First-principles data

RPBE run on alpha-WO3 in P4/nmm (remark: doubtful: it includes the strain energy of another functional's geometry) finished: relative energy E_rel (reference: P-421m structure) = 5.82 meV/atom